Computed values

* Al2PSb [P3m1], +3% biaxial strain in the (0001) plane, other dimensions held: DFT-PBEsol lowest zone-center optical phonon frequency (negative if imaginary) 70.28 cm-1
* Na7LiO4 [Imm2]: DFT (LDA) (remark: doubtful: it includes the strain energy of another functional's geometry) ΔE_f -1.49 eV/atom
* Cs3Ag2Cl2Br3 [I4/mmm], -1% uniaxial strain along [110]: DFT (r2SCAN) average volume per atom 37.2 Å³ per atom
* Co5Al3 [Im-3m]: MACE-MPA-0 (machine-learned potential) ΔE_f -0.39 eV/atom
* GaSb2O4Br [P4/mmm], on the lattice of InSb2O4Br: DFT (r2SCAN) calculated E_gap 1.37 eV
* BaTiAs2O8 [P-3]: SevenNet-0 (machine-learned potential) B_0 41 GPa
* MgZn2Te3 [P3m1]: DFT (r2SCAN) ρ_calc 4.921 g cm⁻³, mean nearest-neighbor separation 2.670 angstrom, lattice constant a 4.395 angstrom, lattice parameter c 10.85 angstrom, ⟨d_NN⟩ (Zn site, 4-fold coordination) 2.670 angstrom
* GaAl3AsBi3 [P3m1], on the lattice of GaAl3AsSb3: DFT (r2SCAN) mean nearest-neighbor separation 2.585 angstrom, ⟨d_NN⟩ (Bi site, 4-fold coordination) 2.660 angstrom
* SiCN2 [Pmn2_1], +1% biaxial strain in the (001) plane: r²SCAN+D3(BJ)-ATM one-third of the trace of the high-frequency dielectric tensor 5.130, direction-averaged n(0) 2.265
* K2LaAgI6 [P-3m1]: DFT (r2SCAN) average volume per atom 45.3 Å³ per atom
* MgZnS2 [R3m]: HSE12 calculated E_gap 4.00 eV
* Fr2CuAgSO3 [Cm]: HISS m_h* (harmonic average over directions) 2.030 m0, Γ-point frequency of the computational cell's topmost phonon branch 647.5 cm-1
* TaNiCo [P6_3/mmc]: WC average DOS within approximately ±0.2 eV of the Fermi level 0.762 states/eV per atom
* TiPtAu2 [Cmcm]: PBEsol+DMFT largest long-lived d-shell local moment in the paramagnetic state 0.338 Bohr magnetons, instantaneous d-shell moment (maximum over sites) 1.629 Bohr magnetons, effective mass enhancement 1.256
* vacancy-ordered double perovskite rubidium hexabromotellurate: PBEsol+SOC m_e* 0.42 m0
* MgPt4PdSb [P4/mmm]: hybrid DFT (HSE06) B_0 181 GPa
* IrRhCdGa [F-43m]: DFT (r2SCAN) lattice constant a 6.213 angstrom, ρ_calc 13.22 g cm⁻³, mean nearest-neighbor separation 2.690 angstrom
* CaYPt2 [Amm2]: PET-MAD-S 1.6 (machine-learned potential) lowest zone-center optical phonon frequency (negative if imaginary) 75.89 cm-1
* Mg2HgZn2O5 [R3m], at 6 GPa: DFT-PBEsol (remark: without LO-TO splitting) top zone-centre optical mode 628 cm-1
* β-yttrium pyrosilicate: PET-OMAD-S (machine-learned potential) B_0 141 GPa; vs experiment: Y2Si2O7 (γ, P21/c): bulk modulus = 112 GPa (ceramic)
* HfAuGa [F-43m]: HSE12 average volume per atom 20.1 Å³ per atom
* InAl4Sb5 [I-4m2], -0.8% biaxial strain in the (001) plane: DFT-PBEsol total energy per atom referenced to zero strain 0.929 meV atom⁻¹, average in-plane stress (tensile positive) -0.622 GPa
* HfAlSe [P4/nmm]: vdW-DF3-opt2 ΔE_f -0.80 eV/atom
* Zr2WSi6 [C222]: DFT-PBEsol average volume per atom 15.1 Å³ per atom
* ZnSiGeO5 [C2/c]: DFT (r2SCAN) average volume per atom 10.4 Å³ per atom
* lithia [P4_2/mnm]: DFT (r2SCAN) lattice constant a 4.278 angstrom, lattice parameter c 3.060 angstrom, ρ_calc 1.772 g cm⁻³, mean nearest-neighbor separation 1.888 angstrom, minimum distance from O to its nearest neighbors 1.888 angstrom, largest O–ligand distance in the first coordination shell 1.906 angstrom; vs experiment: Li2O (Fm-3m): density = 2.013 g/cm³ (given as specific gravity)
* Cu2Ga3 [P-3m1]: LDA (VWN) average DOS within approximately ±0.2 eV of the Fermi level 0.385 states/eV per atom
* Sn2Pb2SSe2Te [Pmm2]: DFT (r2SCAN) (remark: without LO-TO splitting) top zone-centre optical mode 201 cm-1
* SrGa2B2O7 [R32]: SevenNet-l3i5 (machine-learned potential) lowest zone-center optical phonon frequency (negative if imaginary) -56.91 cm-1
* GaAl3Sb4 [P-43m]: DFT-PBEsol calculated direct gap E_g,dir 0.673 eV
* gamma-nickel(II) orthosilicate: TPSS magnetization M 0.57 μB/atom
* Y2Rh2In [Immm]: PET-OMat-S (machine-learned potential) G_VRH 29.72 GPa, Hill-averaged Young's modulus 80.96 GPa, Poisson's ratio (Voigt–Reuss–Hill average) 0.362, longitudinal sound speed in the polycrystalline material 4.239 km s⁻¹, polycrystalline shear wave velocity 1.970 km s⁻¹, Debye temperature (elastic) 237.1 K